Q: What does PBEsol give for K2Sb2HfS6(10-10) surface (P-3) (5.9 Å slab)?
A: The calculated band-gap energy is 0.9 eV.

Task: estimate the LDA result for Ga substituting for Zn (site 3 of 3) in MgZnO2 (C2) (1 in 9) (remark: doubtful: it includes the strain energy of another functional's geometry).
Answer: substitution energy E_sub 0.2 eV

Task: estimate the PBE result for the neutral Al vacancy (next to 8 Al and 4 Nb) in TaNbAl6 (P4/mmm) (32-atom simulation cell).
Answer: average DOS within approximately ±0.4 eV of the Fermi level 0.304 states/eV per atom

Q: What does PBE give for t-ZrO2(100) surface (7.2 Å slab)?
A: The valence band maximum below the vacuum level is 6.0 eV.

Q: What does PBEsol give for Pb2MgSeTe2(110) surface (I4mm) (12.6 Å slab)?
A: The valence band maximum below the vacuum level is 4.5 eV.

Q: What does PBE give for a neutral Sr vacancy in rock-salt SrS (Fm-3m) (32-atom cell)?
A: The mean outward displacement of first-shell atoms from the defect site is 0.112 Å and the maximum host-atom displacement is 0.112 Å.

Task: estimate the PET-OMat-S (machine-learned potential) result for Ni4GeSi3 (Pm).
Answer: V/N 12 Å³ per atom

Q: What does r2SCAN give for Ge2NBr (Pmn21) (remark: doubtful)?
A: The harmonic average of the effective mass of holes over crystal directions is 0.995 m₀.